We ran r2SCAN+D3(BJ) on γ-InSe [R3m, #160] (under 4.5 GPa) and found that its volume is 26 Å³/atom.